Relaxed structures from a DFT study of In on Si's site at the Si core of the basal 90° Shockley partial in SiC (P63mc)

They can include metastable forms and reference structures, such as a clean host or a free molecule. Learned potentials proposed many of the starting structures, and made any amorphous part.

The defect in the dipole's cell (C448InSi447, charge -1), relaxed in r2SCAN:
896
Lattice="19.5527 -20.1928 -1.5565 17.7566 20.1928 1.5522 0 0 12.3107" pbc="T T T"
Si 8.976 -2.386 -0.185
C 8.891 -5.503 -0.063
C 17.581 -17.966 -0.014
Si 19.37 -17.343 -0.009
C 19.455 -15.45 -0.011
Si 15.936 -14.798 -0.011
Si 21.243 -14.824 -0.012
C 15.969 -12.906 -0.011
C 21.283 -12.922 -0.013
Si 14.204 -12.276 -0.011
Si 19.512 -12.288 -0.012
Si 24.853 -12.308 -0.021
C 14.204 -10.402 -0.012
C 19.52 -10.397 -0.011
C 24.866 -10.398 -0.015
Si 12.428 -9.791 -0.013
Si 17.742 -9.766 -0.011
Si 23.084 -9.755 -0.013
Si 28.434 -9.758 -0.018
C 12.411 -7.917 -0.018
C 17.719 -7.874 -0.01
C 23.073 -7.848 -0.01
C 28.447 -7.833 -0.011
Si 8.884 -7.353 -0.035
Si 14.171 -7.284 -0.012
Si 19.489 -7.24 -0.009
Si 24.857 -7.196 -0.01
Si 30.244 -7.216 -0.013
C 14.129 -5.406 -0.008
C 19.433 -5.351 -0.007
C 24.819 -5.296 -0.004
C 30.284 -5.316 -0.011
Si 10.646 -4.887 -0.019
Si 5.412 -4.811 -0.022
Si 15.874 -4.749 -0.006
Si 21.2 -4.704 -0.009
Si 32.099 -4.698 -0.007
C 10.654 -3.056 -0.009
C 5.495 -2.925 -0.019
C 15.771 -2.858 0.001
C 21.079 -2.809 -0.01
C 32.225 -2.794 0.004
Si 13.988 -2.255 0.003
Si 3.795 -2.237 0.01
Si 19.263 -2.197 -0.005
Si 24.639 -2.12 0.037
Si 30.445 -2.137 -0.025
C 13.782 -0.367 0.027
C 19.049 -0.311 -0.001
C 36.018 -0.305 -0.006
Si 26.603 -4.6 0.053
C 4.059 -0.345 0.071
Si 5.934 0.244 0.122
Si 11.99 0.228 0.071
C 26.454 -2.731 0.267
Si 27.147 0.585 0.378
Si 9.406 0.205 1.201
C 8.075 -3.027 1.362
Si 25.066 0.551 1.412
C 8.967 2.095 1.412
C 20.234 -17.98 1.533
C 22.12 -15.466 1.529
C 16.805 -15.434 1.527
Si 18.583 -14.81 1.527
Si 23.92 -14.85 1.521
C 13.324 -12.883 1.528
C 18.622 -12.913 1.527
C 23.954 -12.939 1.52
Si 16.855 -12.283 1.527
Si 22.178 -12.295 1.525
C 11.548 -10.41 1.527
C 16.859 -10.399 1.527
C 22.191 -10.395 1.527
C 27.541 -10.41 1.521
Si 9.773 -9.806 1.524
Si 15.084 -9.778 1.527
Si 20.408 -9.762 1.528
Si 25.761 -9.751 1.524
C 9.765 -7.941 1.512
C 15.062 -7.894 1.526
C 20.389 -7.863 1.53
C 25.764 -7.833 1.528
Si 11.53 -7.326 1.526
Si 16.824 -7.257 1.529
Si 22.167 -7.224 1.529
Si 27.554 -7.187 1.534
C 6.26 -5.455 1.515
C 11.509 -5.464 1.529
C 16.77 -5.372 1.532
C 22.113 -5.331 1.532
Si 8.032 -4.876 1.457
Si 13.242 -4.788 1.53
Si 18.525 -4.726 1.532
Si 23.888 -4.668 1.532
Si 29.389 -4.662 1.527
C 2.897 -2.87 1.541
C 13.166 -2.897 1.541
C 18.407 -2.833 1.534
C 29.457 -2.764 1.523
Si 6.377 -2.357 1.526
Si 11.396 -2.311 1.526
Si 16.607 -2.217 1.541
Si 21.924 -2.174 1.541
Si 33.147 -2.179 1.535
C 21.677 -0.289 1.537
C 33.37 -0.283 1.502
Si 19.886 0.329 1.543
Si 35.166 0.334 1.524
Si 29.919 0.382 1.517
C 14.379 2.177 1.55
C 19.716 2.223 1.544
Si 5.183 2.797 1.544
Si 10.752 2.757 1.515
Si 16.151 2.821 1.546
Si 21.462 2.867 1.543
Si 31.853 2.888 1.543
C 5.249 4.697 1.535
C 10.687 4.659 1.53
C 16.065 4.712 1.542
C 21.39 4.754 1.547
C 31.919 4.778 1.543
Si 7.056 5.309 1.508
Si 12.468 5.315 1.539
Si 17.836 5.355 1.543
Si 28.421 5.46 1.549
C 7.078 7.229 1.526
C 12.444 7.224 1.54
C 17.797 7.251 1.543
C 23.115 7.291 1.55
C 28.424 7.326 1.544
Si 10.655 7.854 1.537
Si 16.013 7.869 1.543
Si 21.339 7.89 1.545
Si 26.648 7.918 1.55
C 10.66 9.769 1.541
C 16.009 9.763 1.543
C 21.328 9.768 1.543
C 26.643 9.78 1.539
Si 14.231 10.399 1.543
Si 19.558 10.397 1.543
Si 24.867 10.385 1.54
C 14.257 12.304 1.546
C 19.574 12.288 1.544
C 24.867 12.253 1.535
Si 16.044 12.928 1.546
Si 21.349 12.9 1.541
C 16.105 14.822 1.549
C 21.393 14.782 1.542
Si 17.898 15.449 1.549
C 27.564 -5.278 1.55
C 23.74 -2.776 1.55
Si 27.631 -2.103 1.623
C 11.154 -0.422 1.592
C 1.35 -0.317 1.551
C 16.387 -0.331 1.559
Si 3.155 0.303 1.567
Si 14.568 0.284 1.583
C 3.355 2.194 1.55
C 30.08 2.284 1.557
C 24.896 2.407 1.555
Si 26.65 3.011 1.612
C 26.655 4.866 1.581
Si 23.141 5.412 1.555
C 18.018 17.345 1.555
Si 16.269 17.992 1.553
C 28.144 -0.237 1.726
C 6.748 -0.522 1.758
C 8.279 -0.527 2.472
Si 8.81 -2.357 2.906
Si 8.884 -7.339 3.046
C 8.88 -5.479 3.02
Si 10.619 -4.832 3.049
Si 24.676 -2.119 3.047
C 30.82 -0.253 3.012
C 24.399 -0.231 3.006
Si 7.942 2.72 2.971
C 7.954 4.641 3.025
C 17.575 -17.966 3.065
Si 19.366 -17.342 3.069
C 19.452 -15.449 3.067
Si 15.947 -14.785 3.067
Si 21.24 -14.823 3.066
C 15.976 -12.899 3.067
C 21.282 -12.921 3.064
Si 14.207 -12.279 3.068
Si 19.51 -12.288 3.066
Si 24.855 -12.31 3.057
C 14.206 -10.405 3.067
C 19.519 -10.397 3.067
C 24.867 -10.4 3.063
Si 12.431 -9.796 3.065
Si 17.741 -9.768 3.067
Si 23.085 -9.754 3.065
Si 28.435 -9.761 3.063
C 12.418 -7.927 3.06
C 17.718 -7.875 3.068
C 23.076 -7.844 3.067
C 28.447 -7.837 3.073
Si 14.173 -7.285 3.064
Si 19.488 -7.242 3.069
Si 24.861 -7.194 3.066
Si 30.239 -7.209 3.074
C 14.132 -5.407 3.064
C 19.43 -5.353 3.071
C 24.832 -5.286 3.068
C 30.271 -5.294 3.082
Si 5.413 -4.817 3.064
Si 15.873 -4.747 3.071
Si 21.195 -4.706 3.07
Si 32.095 -4.701 3.072
Si 26.627 -4.615 3.076
C 5.502 -2.939 3.072
C 10.576 -2.937 3.056
C 15.766 -2.854 3.078
C 21.063 -2.815 3.076
C 32.194 -2.806 3.076
C 26.571 -2.687 3.11
Si 3.791 -2.247 3.08
Si 13.978 -2.249 3.085
Si 19.255 -2.199 3.077
Si 30.414 -2.119 3.062
C 13.696 -0.367 3.14
C 3.977 -0.349 3.109
C 19.036 -0.314 3.075
C 36.008 -0.303 3.076
Si 5.769 0.241 3.146
Si 0.508 0.321 3.093
Si 17.242 0.311 3.087
Si 22.547 0.361 3.052
Si 32.562 0.356 3.05
C 6.069 2.131 3.067
C 11.66 2.119 3.086
C 17.064 2.204 3.083
C 22.345 2.251 3.084
C 32.709 2.253 3.076
Si 2.488 2.831 3.092
Si 13.451 2.781 3.089
Si 18.82 2.844 3.08
Si 24.061 2.938 3.105
Si 34.483 2.868 3.076
Si 29.272 2.995 3.092
C 13.375 4.68 3.08
C 18.736 4.732 3.082
C 24.022 4.811 3.105
C 29.297 4.851 3.083
Si 9.758 5.279 3.064
Si 15.156 5.334 3.082
Si 20.496 5.376 3.084
Si 31.067 5.433 3.081
Si 25.775 5.454 3.112
C 9.758 7.206 3.074
C 15.122 7.237 3.082
C 20.46 7.265 3.083
C 25.765 7.321 3.094
Si 7.978 7.864 3.068
Si 13.334 7.858 3.081
Si 18.682 7.879 3.082
Si 23.991 7.909 3.088
Si 29.308 7.918 3.083
C 13.335 9.762 3.082
C 18.673 9.766 3.082
C 23.982 9.775 3.081
Si 11.556 10.414 3.082
Si 16.9 10.398 3.082
Si 22.211 10.393 3.081
C 11.577 12.331 3.088
C 16.923 12.296 3.084
C 22.218 12.273 3.08
Si 13.372 12.945 3.085
Si 18.702 12.918 3.083
Si 23.992 12.87 3.073
C 13.427 14.843 3.089
C 18.76 14.808 3.086
Si 20.544 15.428 3.084
Si 15.233 15.464 3.089
C 15.355 17.362 3.095
Si 18.919 17.979 3.095
Si 11.819 0.219 3.187
C 27.52 2.384 3.151
Si 27.869 0.566 3.435
Si 8.341 0.214 4.293
C 8.061 -3.006 4.496
Si 29.965 0.534 4.47
C 8.796 2.081 4.502
C 20.232 -17.978 4.606
Si 22.038 -17.359 4.61
C 22.119 -15.464 4.603
C 16.803 -15.436 4.606
Si 18.582 -14.811 4.607
Si 23.919 -14.848 4.596
C 13.321 -12.89 4.607
C 18.622 -12.914 4.606
C 23.953 -12.938 4.596
Si 16.855 -12.283 4.607
Si 22.178 -12.294 4.602
C 11.549 -10.41 4.604
C 16.859 -10.399 4.607
C 22.191 -10.394 4.604
C 27.539 -10.413 4.598
Si 9.773 -9.807 4.599
Si 15.083 -9.776 4.605
Si 20.409 -9.76 4.605
Si 25.761 -9.752 4.602
C 9.766 -7.944 4.584
C 15.061 -7.892 4.605
C 20.392 -7.86 4.607
C 25.762 -7.83 4.606
Si 11.529 -7.323 4.59
Si 16.823 -7.257 4.607
Si 22.17 -7.22 4.607
Si 27.549 -7.18 4.611
C 6.26 -5.461 4.597
C 11.507 -5.459 4.582
C 16.768 -5.372 4.609
C 22.122 -5.324 4.608
C 27.54 -5.251 4.622
Si 8.023 -4.867 4.556
Si 13.248 -4.799 4.604
Si 18.522 -4.726 4.61
Si 23.903 -4.664 4.606
Si 29.343 -4.608 4.606
C 2.901 -2.865 4.62
C 13.181 -2.919 4.613
C 18.4 -2.834 4.614
C 23.797 -2.763 4.599
C 29.345 -2.635 4.602
Si 11.415 -2.365 4.626
Si 6.38 -2.298 4.608
Si 16.606 -2.218 4.617
Si 21.941 -2.173 4.604
Si 33.133 -2.178 4.607
C 1.367 -0.317 4.64
C 16.398 -0.331 4.625
C 21.684 -0.291 4.582
C 33.364 -0.285 4.606
Si 14.592 0.286 4.641
Si 19.886 0.328 4.603
Si 35.161 0.335 4.616
Si 25.114 0.39 4.602
C 3.369 2.189 4.634
C 14.394 2.179 4.623
C 19.713 2.222 4.618
C 24.95 2.292 4.634
C 30.137 2.388 4.622
Si 10.682 2.684 4.598
Si 5.203 2.783 4.627
Si 16.158 2.824 4.621
Si 21.457 2.866 4.619
Si 31.887 2.932 4.618
C 10.654 4.618 4.609
C 5.256 4.687 4.615
C 16.069 4.713 4.62
C 21.387 4.754 4.623
C 31.938 4.807 4.619
Si 7.064 5.295 4.587
Si 12.451 5.294 4.616
Si 17.837 5.357 4.621
Si 23.135 5.422 4.63
Si 28.422 5.446 4.632
C 7.08 7.221 4.603
C 12.436 7.213 4.617
C 17.798 7.252 4.621
C 23.111 7.297 4.626
C 28.423 7.317 4.624
Si 10.652 7.853 4.614
Si 16.014 7.869 4.62
Si 21.337 7.893 4.623
Si 26.649 7.918 4.628
C 10.659 9.767 4.618
C 16.009 9.763 4.62
C 21.327 9.77 4.62
C 26.644 9.778 4.617
Si 14.232 10.401 4.62
Si 19.557 10.397 4.621
Si 24.869 10.387 4.618
C 14.258 12.306 4.623
C 19.574 12.287 4.621
C 24.868 12.258 4.612
Si 16.045 12.928 4.623
Si 21.348 12.899 4.62
C 16.106 14.822 4.626
C 21.393 14.78 4.621
Si 17.899 15.451 4.627
C 18.018 17.349 4.634
Si 16.267 17.993 4.632
Si 27.377 -2.059 4.67
C 6.596 -0.402 4.687
Si 3.183 0.298 4.666
Si 26.663 2.975 4.678
C 26.657 4.839 4.651
C 11.024 -0.535 4.836
C 26.891 -0.222 4.798
C 9.483 -0.555 5.513
Si 8.976 -2.386 5.971
C 17.581 -17.966 6.141
Si 19.37 -17.343 6.146
C 19.455 -15.45 6.145
Si 15.936 -14.798 6.144
Si 21.243 -14.824 6.143
C 15.969 -12.907 6.144
C 21.283 -12.922 6.142
Si 14.204 -12.276 6.144
Si 19.511 -12.288 6.143
Si 24.853 -12.308 6.135
C 14.204 -10.402 6.143
C 19.52 -10.397 6.144
C 24.866 -10.399 6.14
Si 12.428 -9.791 6.142
Si 17.742 -9.766 6.144
Si 23.085 -9.754 6.143
Si 28.435 -9.763 6.137
C 12.411 -7.917 6.137
C 17.719 -7.874 6.145
C 23.076 -7.844 6.146
C 28.447 -7.84 6.142
Si 8.884 -7.353 6.121
Si 14.171 -7.284 6.144
Si 19.489 -7.241 6.146
Si 24.86 -7.194 6.147
Si 30.239 -7.21 6.135
C 8.891 -5.503 6.092
C 14.128 -5.407 6.147
C 19.431 -5.352 6.147
C 30.269 -5.295 6.13
Si 10.646 -4.887 6.136
Si 5.412 -4.811 6.134
Si 15.873 -4.749 6.149
Si 21.198 -4.705 6.146
Si 32.088 -4.694 6.141
C 10.654 -3.056 6.146
C 5.496 -2.925 6.136
C 21.069 -2.811 6.141
C 32.175 -2.788 6.136
Si 19.258 -2.198 6.149
Si 30.377 -2.115 6.127
C 24.228 -0.257 6.106
C 36.019 -0.304 6.147
C 30.641 -0.22 6.08
Si 22.484 0.351 6.131
Si 32.494 0.366 6.124
C 11.687 2.12 6.142
Si 7.953 2.723 6.09
C 7.958 4.644 6.125
Si 9.759 5.282 6.144
Si 7.978 7.863 6.145
C 24.829 -5.284 6.151
Si 26.625 -4.616 6.18
C 15.77 -2.858 6.157
C 26.565 -2.686 6.21
Si 13.987 -2.255 6.159
Si 3.796 -2.237 6.165
Si 24.637 -2.117 6.166
C 13.781 -0.367 6.183
C 4.059 -0.345 6.226
C 19.046 -0.312 6.153
Si 11.99 0.228 6.226
Si 0.503 0.322 6.166
Si 17.236 0.31 6.166
C 6.1 2.141 6.183
C 17.062 2.204 6.163
C 22.339 2.249 6.153
C 32.697 2.254 6.155
C 27.507 2.361 6.229
Si 13.463 2.793 6.153
Si 18.82 2.841 6.159
Si 24.06 2.938 6.157
Si 29.263 2.943 6.178
Si 34.479 2.865 6.158
C 13.38 4.686 6.155
C 18.736 4.73 6.16
C 24.021 4.81 6.16
C 29.29 4.819 6.17
Si 15.158 5.337 6.157
Si 20.496 5.374 6.161
Si 25.777 5.448 6.182
Si 31.06 5.422 6.16
C 9.759 7.207 6.151
C 15.124 7.238 6.158
C 20.46 7.264 6.161
C 25.766 7.316 6.167
Si 13.334 7.857 6.155
Si 18.682 7.878 6.16
Si 23.991 7.908 6.163
Si 29.309 7.919 6.16
C 13.336 9.76 6.157
C 18.673 9.765 6.16
C 23.983 9.775 6.157
Si 11.557 10.411 6.157
Si 16.9 10.398 6.16
Si 22.211 10.392 6.158
C 11.581 12.326 6.16
C 16.924 12.295 6.161
C 22.219 12.272 6.157
Si 13.374 12.945 6.162
Si 18.703 12.918 6.161
Si 23.993 12.867 6.153
C 13.427 14.843 6.165
C 18.762 14.808 6.163
Si 20.545 15.431 6.162
Si 15.232 15.464 6.164
C 15.345 17.362 6.167
Si 18.924 17.98 6.174
Si 5.935 0.244 6.277
Si 27.162 0.541 6.53
Si 9.406 0.204 7.357
C 8.075 -3.027 7.518
Si 8.032 -4.877 7.612
Si 25.069 0.541 7.566
C 8.967 2.095 7.568
C 20.234 -17.98 7.688
C 22.12 -15.466 7.684
C 16.806 -15.434 7.682
Si 18.583 -14.81 7.682
Si 23.92 -14.85 7.676
C 13.326 -12.882 7.684
C 18.622 -12.913 7.682
C 23.954 -12.939 7.676
Si 16.855 -12.283 7.682
Si 22.178 -12.295 7.68
C 11.549 -10.41 7.682
C 16.859 -10.399 7.682
C 22.19 -10.396 7.681
C 27.541 -10.411 7.677
Si 9.772 -9.807 7.679
Si 15.084 -9.777 7.682
Si 20.408 -9.762 7.683
Si 25.761 -9.752 7.679
C 9.765 -7.942 7.667
C 15.062 -7.894 7.681
C 20.389 -7.863 7.684
C 25.763 -7.834 7.683
Si 11.53 -7.326 7.682
Si 16.824 -7.257 7.684
Si 22.167 -7.224 7.685
Si 27.554 -7.19 7.685
C 6.259 -5.455 7.671
C 11.509 -5.464 7.685
C 16.77 -5.372 7.687
C 22.113 -5.332 7.685
C 27.564 -5.284 7.69
Si 13.242 -4.788 7.685
Si 18.525 -4.726 7.687
Si 23.888 -4.671 7.689
Si 29.389 -4.665 7.687
C 2.897 -2.87 7.696
C 13.166 -2.897 7.697
C 18.407 -2.833 7.691
C 23.743 -2.778 7.679
C 29.461 -2.766 7.69
Si 6.377 -2.357 7.681
Si 11.396 -2.311 7.682
Si 16.608 -2.217 7.698
Si 21.926 -2.175 7.682
Si 33.147 -2.18 7.67
Si 27.636 -2.109 7.735
C 11.154 -0.422 7.747
C 1.35 -0.317 7.705
C 16.387 -0.331 7.714
C 21.679 -0.29 7.684
C 33.369 -0.283 7.652
Si 3.155 0.303 7.722
Si 14.568 0.284 7.739
Si 19.887 0.329 7.695
Si 35.165 0.334 7.677
Si 29.916 0.382 7.686
C 3.355 2.194 7.705
C 14.379 2.177 7.705
C 19.717 2.222 7.697
C 30.08 2.284 7.716
C 24.904 2.397 7.71
Si 5.182 2.797 7.699
Si 10.751 2.757 7.67
Si 16.151 2.821 7.701
Si 21.462 2.867 7.695
Si 31.853 2.888 7.7
C 5.249 4.697 7.69
C 10.687 4.658 7.685
C 16.065 4.711 7.698
C 21.39 4.754 7.7
C 31.919 4.778 7.699
C 26.658 4.859 7.728
Si 7.056 5.309 7.663
Si 12.469 5.314 7.694
Si 17.835 5.355 7.698
Si 23.141 5.411 7.705
Si 28.422 5.459 7.705
C 7.078 7.229 7.681
C 12.444 7.223 7.695
C 17.797 7.25 7.699
C 23.115 7.29 7.702
C 28.424 7.325 7.699
Si 10.655 7.852 7.691
Si 16.013 7.868 7.698
Si 21.339 7.89 7.7
Si 26.649 7.918 7.704
C 10.66 9.766 7.694
C 16.009 9.762 7.698
C 21.328 9.768 7.698
C 26.643 9.78 7.694
Si 14.232 10.399 7.697
Si 19.558 10.397 7.698
Si 24.867 10.385 7.696
C 14.259 12.303 7.698
C 19.575 12.287 7.699
C 24.867 12.253 7.69
Si 16.045 12.927 7.699
Si 21.349 12.9 7.697
C 16.107 14.82 7.701
C 21.394 14.782 7.698
Si 17.899 15.449 7.702
C 18.019 17.345 7.707
Si 16.27 17.993 7.702
Si 26.657 3.003 7.757
C 6.748 -0.522 7.913
C 28.142 -0.241 7.898
C 8.279 -0.527 8.627
C 26.472 -2.751 9.053
Si 8.81 -2.357 9.061
Si 7.941 2.72 9.127
C 17.576 -17.966 9.221
Si 19.366 -17.342 9.224
C 19.452 -15.449 9.222
Si 15.947 -14.786 9.222
Si 21.24 -14.823 9.221
C 15.976 -12.899 9.222
C 21.282 -12.921 9.219
Si 14.207 -12.278 9.224
Si 19.51 -12.289 9.221
Si 24.855 -12.31 9.213
C 14.206 -10.404 9.222
C 19.519 -10.397 9.222
C 24.867 -10.399 9.219
Si 12.431 -9.796 9.22
Si 17.741 -9.768 9.222
Si 23.084 -9.756 9.221
Si 28.434 -9.758 9.219
C 12.418 -7.927 9.215
C 17.718 -7.875 9.223
C 23.073 -7.85 9.223
C 28.447 -7.833 9.227
Si 8.883 -7.34 9.201
Si 14.173 -7.285 9.219
Si 19.488 -7.241 9.224
Si 24.856 -7.2 9.224
Si 30.244 -7.218 9.222
C 8.88 -5.479 9.175
C 14.132 -5.407 9.22
C 19.431 -5.352 9.226
C 24.82 -5.304 9.223
C 30.287 -5.319 9.222
Si 5.412 -4.817 9.22
Si 10.619 -4.832 9.205
Si 15.873 -4.747 9.226
Si 21.198 -4.706 9.226
Si 32.107 -4.706 9.22
Si 26.607 -4.616 9.202
C 5.501 -2.939 9.228
C 10.576 -2.937 9.212
C 15.767 -2.854 9.234
C 21.074 -2.814 9.227
C 32.245 -2.814 9.207
Si 3.79 -2.247 9.235
Si 13.979 -2.249 9.241
Si 19.261 -2.199 9.231
Si 24.678 -2.127 9.179
Si 30.482 -2.142 9.213
C 19.039 -0.314 9.229
C 30.826 -0.261 9.168
C 36.008 -0.303 9.228
C 24.391 -0.231 9.158
Si 0.508 0.321 9.248
Si 17.244 0.311 9.242
Si 22.547 0.36 9.203
Si 32.565 0.354 9.206
C 6.069 2.131 9.222
C 11.66 2.119 9.241
C 17.065 2.204 9.237
C 22.343 2.251 9.235
C 32.71 2.252 9.232
Si 2.488 2.831 9.247
Si 13.451 2.781 9.245
Si 18.821 2.843 9.235
Si 34.483 2.867 9.232
Si 29.273 3.002 9.248
C 7.954 4.641 9.181
C 13.376 4.679 9.236
C 18.737 4.731 9.236
C 29.3 4.856 9.24
Si 9.758 5.279 9.22
Si 15.156 5.334 9.238
Si 20.497 5.375 9.238
Si 31.068 5.436 9.238
C 9.758 7.206 9.229
C 15.122 7.236 9.237
C 20.461 7.265 9.238
C 25.766 7.319 9.247
Si 7.978 7.864 9.224
Si 13.334 7.858 9.236
Si 18.682 7.878 9.237
Si 23.991 7.908 9.241
Si 29.309 7.918 9.238
C 13.335 9.762 9.237
C 18.673 9.765 9.237
C 23.983 9.774 9.235
Si 11.556 10.413 9.233
Si 16.9 10.398 9.237
Si 22.211 10.393 9.236
C 11.577 12.33 9.233
C 16.923 12.296 9.238
C 22.218 12.273 9.235
Si 13.373 12.945 9.234
Si 18.702 12.918 9.238
Si 23.992 12.87 9.229
C 13.427 14.842 9.232
C 18.76 14.808 9.241
Si 20.544 15.428 9.239
Si 15.233 15.464 9.237
C 15.355 17.362 9.234
Si 18.919 17.979 9.248
C 13.696 -0.367 9.296
C 3.976 -0.349 9.265
Si 5.768 0.241 9.301
Si 11.82 0.219 9.342
C 27.525 2.408 9.295
Si 24.056 2.947 9.256
C 24.021 4.817 9.253
Si 25.777 5.451 9.264
Si 27.847 0.594 9.608
Si 8.341 0.214 10.448
Si 29.962 0.521 10.625
C 9.766 -7.944 10.74
Si 11.529 -7.324 10.745
C 11.508 -5.459 10.738
Si 8.023 -4.868 10.711
C 8.06 -3.007 10.651
C 29.616 -2.747 10.749
C 21.685 -0.29 10.738
C 8.796 2.081 10.658
Si 7.063 5.295 10.743
C 20.233 -17.979 10.762
Si 22.038 -17.359 10.765
C 22.119 -15.464 10.758
C 16.804 -15.437 10.761
Si 18.582 -14.811 10.762
Si 23.919 -14.848 10.751
C 13.322 -12.888 10.762
C 18.622 -12.914 10.761
C 23.953 -12.938 10.752
Si 16.855 -12.283 10.762
Si 22.178 -12.295 10.757
C 11.549 -10.409 10.759
C 16.859 -10.399 10.762
C 22.19 -10.397 10.76
C 27.54 -10.412 10.754
Si 9.773 -9.808 10.755
Si 15.084 -9.775 10.761
Si 20.409 -9.761 10.761
Si 25.763 -9.749 10.758
C 15.061 -7.891 10.76
C 20.391 -7.861 10.762
C 25.764 -7.828 10.762
Si 16.823 -7.257 10.762
Si 22.17 -7.221 10.762
Si 27.549 -7.159 10.766
C 6.26 -5.461 10.752
C 16.769 -5.372 10.765
C 22.121 -5.325 10.764
C 27.545 -5.221 10.777
Si 13.248 -4.799 10.759
Si 18.525 -4.726 10.766
Si 23.905 -4.667 10.762
Si 29.398 -4.634 10.759
C 2.899 -2.865 10.776
C 13.181 -2.919 10.769
C 18.406 -2.833 10.769
C 23.81 -2.764 10.757
Si 11.416 -2.365 10.781
Si 6.38 -2.298 10.764
Si 16.609 -2.218 10.773
Si 21.955 -2.172 10.76
Si 33.151 -2.183 10.762
In 27.518 -2.068 10.822
C 6.596 -0.402 10.843
C 1.365 -0.317 10.796
C 16.401 -0.331 10.78
C 33.37 -0.287 10.76
Si 3.183 0.298 10.821
Si 14.593 0.286 10.796
Si 19.889 0.328 10.758
Si 35.163 0.334 10.771
Si 25.076 0.431 10.761
C 3.369 2.189 10.789
C 14.395 2.179 10.778
C 19.713 2.222 10.773
C 24.923 2.327 10.788
C 30.133 2.383 10.779
Si 10.682 2.684 10.754
Si 5.202 2.783 10.782
Si 16.159 2.824 10.776
Si 21.456 2.866 10.773
Si 31.884 2.929 10.774
Si 26.656 2.975 10.834
C 10.654 4.618 10.765
C 5.256 4.687 10.77
C 16.07 4.713 10.775
C 21.388 4.755 10.777
C 26.655 4.843 10.806
C 31.938 4.805 10.775
Si 12.451 5.295 10.771
Si 17.838 5.356 10.776
Si 23.135 5.424 10.783
Si 28.421 5.448 10.787
C 7.08 7.221 10.759
C 12.436 7.213 10.773
C 17.799 7.252 10.776
C 23.111 7.298 10.78
C 28.424 7.319 10.779
Si 10.653 7.854 10.769
Si 16.014 7.869 10.775
Si 21.337 7.893 10.777
Si 26.649 7.917 10.783
C 10.66 9.769 10.772
C 16.009 9.763 10.775
C 21.327 9.77 10.775
C 26.643 9.778 10.772
Si 14.232 10.402 10.775
Si 19.557 10.398 10.776
Si 24.868 10.387 10.773
C 14.257 12.307 10.776
C 19.573 12.287 10.777
C 24.868 12.257 10.767
Si 16.044 12.929 10.777
Si 21.348 12.899 10.775
C 16.105 14.823 10.778
C 21.393 14.78 10.776
Si 17.898 15.451 10.78
C 18.017 17.349 10.786
Si 16.266 17.992 10.781
C 11.024 -0.535 10.991
C 26.82 -0.023 10.97
C 9.483 -0.555 11.668
C 30.655 -0.231 12.234
Si 7.953 2.724 12.245
C 24.217 -0.251 12.271
Si 0.503 0.322 12.322
Si 17.238 0.31 12.322
Si 22.48 0.352 12.293
Si 32.499 0.363 12.279
C 6.1 2.141 12.338
C 11.687 2.12 12.297
C 17.063 2.204 12.318
C 22.332 2.252 12.311
C 32.699 2.252 12.31
Si 13.463 2.794 12.308
Si 18.821 2.841 12.315
Si 34.479 2.864 12.313
Si 24.049 2.952 12.313
Si 29.261 2.952 12.335
C 7.958 4.644 12.28
C 13.38 4.686 12.311
C 18.737 4.73 12.315
C 24.018 4.82 12.319
C 29.293 4.827 12.325
Si 9.759 5.283 12.299
Si 15.159 5.337 12.312
Si 20.498 5.374 12.317
Si 25.776 5.45 12.338
Si 31.061 5.425 12.315
C 9.759 7.209 12.306
C 15.124 7.238 12.313
C 20.461 7.265 12.317
C 25.766 7.318 12.324
Si 7.978 7.864 12.301
Si 13.335 7.857 12.311
Si 18.682 7.878 12.316
Si 23.991 7.907 12.32
Si 29.309 7.92 12.316
C 13.337 9.76 12.312
C 18.673 9.766 12.315
C 23.983 9.775 12.313
Si 11.558 10.411 12.313
Si 16.899 10.398 12.315
Si 22.211 10.392 12.314
C 11.581 12.323 12.316
C 16.922 12.297 12.316
C 22.218 12.272 12.313
Si 13.373 12.944 12.317
Si 18.702 12.919 12.316
Si 23.992 12.867 12.308
C 13.431 14.842 12.32
C 18.76 14.809 12.318
Si 20.544 15.431 12.318
Si 15.235 15.464 12.32
C 15.358 17.361 12.323
Si 18.921 17.98 12.329
C 27.506 2.4 12.405
